Calculated properties

optB88-vdW run on rhombohedral VTa3NbC5 (#160) (remark: doubtful: it includes the strain energy of another functional's geometry) finished: formation enthalpy = -0.67 eV atom⁻¹
DFT (PBEsol) run on tetragonal HfNi8 (#139) finished: formation enthalpy = -0.19 eV atom⁻¹
r2SCAN+SOC run on monoclinic Sr2PdIn2 (#12) (remark: doubtful: it includes the strain energy of another functional's geometry) finished: formation enthalpy = -0.63 eV atom⁻¹
DFT (r2SCAN) run on CsRb4F5 (C2/m) finished: formation enthalpy = -2.87 eV atom⁻¹
DFT (PBEsol) run on orthorhombic Nb5Co4Ru2Pt (#44) finished: formation enthalpy = -0.19 eV atom⁻¹
r2SCAN+SOC run on orthorhombic ordered In0.4Ga0.6As0.6Sb0.4 (#44) (remark: doubtful: it includes the strain energy of another functional's geometry) finished: formation enthalpy = -0.31 eV atom⁻¹
DFT (PBEsol) run on monoclinic LaY2ScO6 (#8) finished: formation enthalpy = -3.51 eV atom⁻¹
DFT (r2SCAN) run on orthorhombic LuZn2 (#74) finished: formation enthalpy = -0.42 eV atom⁻¹
mBEEF run on tetragonal Ti3Te2 (#139) (remark: doubtful: it includes the strain energy of another functional's geometry) finished: formation enthalpy = -0.58 eV atom⁻¹
hybrid DFT (HSE06) run on monoclinic KAs2 (#12) finished: formation enthalpy = -0.41 eV atom⁻¹; vs lab value: KAs2 (phase not stated): formation enthalpy -127.2 kJ/mol (298 K)
HSE06+D3(BJ) run on monoclinic NbWS3Se (#6), two-dimensional crystal, 1L nanosheet (remark: doubtful: it includes the strain energy of another functional's geometry) finished: formation enthalpy = -0.88 eV atom⁻¹
MACE-MPA-0 (machine-learned potential) run on rhombohedral LaY3Ni14 (#160) finished: formation enthalpy = -0.35 eV atom⁻¹